Calculated properties

Compound  Symmetry  System  Theory  Remark  Result  observed
Ag₄PbCaGe₂S₈  No. 16  -  MN15  -  calculated lowest direct band-gap energy E_dir 3.250 eV  -
triuranium octoxide (U₃O₈)  No. 162  -  BEEF-vdW  doubtful: it includes the strain energy of another functional's geometry  formation enthalpy -2.99 eV atom⁻¹  U3O8 (α, Amm2): formation enthalpy -3574.8 kJ/mol (298 K)
ordered Nb₃Al₀.₅In₀.₅  No. 200  -  HSE03  -  average DOS within approximately ±0.2 eV of the Fermi level 1.043 states/eV per atom  -
Rh₂VMg  No. 225  -  r²SCAN-L  -  total magnetic moment per atom 0.23 μ_B/atom  -
Al₃Y₂Si₂  No. 12  -  DFT (r2SCAN)  -  average DOS within approximately ±0.2 eV of the Fermi level 0.280 states/eV per atom  -
ordered Mg₀.₇₅Cd₀.₂₅F₂  No. 65  +3% biaxial strain parallel to (100)  DFT-PBEsol  -  longest Mg–neighbour distance in the first coordination sphere 2.126 Å; ε⊥ (normal to the (100) plane) -1.510 %  -
A-type terbium(III) oxide  -  +1% biaxial strain parallel to (0001)  hybrid DFT (HSE06)  doubtful  calculated energy band gap 4.35 eV  unstrained Tb2O3 (Ia-3): band gap 3.8 eV
AgFeClBr3  P1  -  revM11  -  calculated energy band gap 7.90 eV  -
Bi₂Sb₄SeTe₈  No. 8  +3.6% biaxial strain parallel to (001)  TPSSh  -  calculated energy band gap 0.39 eV  -
Cu₃NiPd  No. 15  fixed PdAuCu₃ cell  PBEsol+DMFT  -  maximum long-time d-shell magnetic moment in the paramagnetic phase 0.561 μ_B; largest instantaneous d-shell magnetic moment 1.014 μ_B; ratio of the quasiparticle effective mass to the band mass 2.236  -
AuPt₃Ce₄  No. 25  -  LDA+SOC  -  total magnetic moment per atom 0.17 μ_B/atom  -
YGe₂TaO₈  No. 119  +1.5% uniaxial strain parallel to [001]  DFT-PBEsol  doubtful  average electron effective mass 0.45 m_e  -
PtBaTeS₆  No. 149  -  DFT (r2SCAN)  -  elastic-constant Debye temperature TD 224.0 K  -
CrWN2  Cm  -  DFT-PBEsol  -  unit-cell edge length a 4.909 Å; lattice constant b 2.875 Å; unit cell dimension c 5.508 Å; density ρ 11.79 g/cm3; average distance from each atom to its closest neighbor 2.091 Å; angle between the a and c axes of the conventional cell 107.1 °  -
Ga₄In₃P₆As  No. 160  -  TASK  -  calculated lowest direct band-gap energy E_dir 1.682 eV  -
Co₃Cu₂  No. 69  at 5 GPa  DFT-PBEsol  -  average DOS within approximately ±0.2 eV of the Fermi level 0.971 states/eV per atom; spin polarization ratio near the Fermi energy -67.93 %; maximum local spin moment 1.682 μ_B  -